According to SevenNet-l3i5 (machine-learned potential), orthorhombic GeIrPdSi [Cmmm] (remark: doubtful: it relaxed to a cell whose proportions differ from the given one's by over 8%; without LO-TO splitting) has a top zone-centre optical mode of 436 cm-1.
According to MACE-MPA-0 (machine-learned potential), orthorhombic BaHgSb$_{2}$Sr [Cmc2$_{1}$] (remark: without LO-TO splitting) has a top zone-centre optical mode of 137 cm-1.
At the DFT (PBEsol) level, trigonal HMgPRa [P3m1] (biaxial ε$_{∥}$ = +1%, (0001) plane) (remark: without LO-TO splitting) shows a top zone-centre optical mode of 917 cm-1.
According to hybrid DFT (HSE06), Na2TlPSe4 [I-42m] (remark: without LO-TO splitting) has a top zone-centre optical mode of 434 cm-1.
According to DFT (PBEsol), tetragonal AlLa$_{4}$Mg [P4/mmm] (remark: without LO-TO splitting) has a top zone-centre optical mode of 210 cm-1.
At the DFT (PBEsol) level, Au3In [Pmmn] (-2% uniaxial strain along [001]) (remark: without LO-TO splitting) shows a top zone-centre optical mode of 157 cm-1.
According to PET-MAD-S 1.6 (machine-learned potential), In5As4Sb [R3m] (-0.75% uniaxial strain along [11-20]) (remark: without LO-TO splitting) has a top zone-centre optical mode of 224 cm-1.
At the SevenNet-0 (machine-learned potential) level, triclinic AlCu$_{2}$GaOSe$_{3}$ [P1] (remark: without LO-TO splitting) shows a top zone-centre optical mode of 634 cm-1.
At the DFT (PBEsol) level, YSc2AlN4 [Pmmm] (remark: without LO-TO splitting) shows a top zone-centre optical mode of 636 cm-1.
According to SG4, tetragonal AgSeTl [P4/nmm] (remark: without LO-TO splitting) has a top zone-centre optical mode of 146 cm-1.
According to DFT (PBEsol), tetragonal AlTi [P4/mmm] (lattice fixed to that of MnAl) (remark: without LO-TO splitting) has a top zone-centre optical mode of 452 cm-1.
At the optB88-vdW level, tetragonal SbYZr [P4/nmm] (remark: without LO-TO splitting) shows a top zone-centre optical mode of 222 cm-1.
At the SevenNet-l3i5+D3(BJ) (machine-learned potential) level, triclinic Br$_{2}$NbTe$_{2}$ [P-1] (remark: doubtful: it relaxed to a cell whose proportions differ from the given one's by over 8%; without LO-TO splitting) shows a top zone-centre optical mode of 225 cm-1.
At the MACE-MPA-0 (machine-learned potential) level, Na2SrMgBi2 [P-4m2] (remark: without LO-TO splitting) shows a top zone-centre optical mode of 174 cm-1.
At the DFT (PBEsol) level, trigonal F$_{6}$KRhSr [P312] (biaxial ε$_{∥}$ = +1%, (11-20) plane) (remark: without LO-TO splitting) shows a top zone-centre optical mode of 520 cm-1.
According to DFT (PBEsol), cubic CaF$_{6}$Rb$_{2}$Zn [Fm-3m] (remark: without LO-TO splitting) has a top zone-centre optical mode of 487 cm-1.